When rutile-type nickelous fluoride ((001) biaxial strain, ε = -0.8%) is calculated with DFT-PBEsol, the lattice constant a is 4.597 Å, the lattice constant c is 3.063 Å, the density is 4.962 g/cm³, the mean distance to the nearest neighbour is 1.971 Å, the shortest distance from F to its first shell of neighbours is 1.971 Å and the longest distance from F to its first shell of neighbours is 1.995 Å. In experiments on unstrained NiF2 (P42/mnm), the density is 4.72 g/cm³ (pycnometry in benzene). In experiments on unstrained NiF2 (rutile, P42/mnm), a = 4.65, c = 3.08 Å.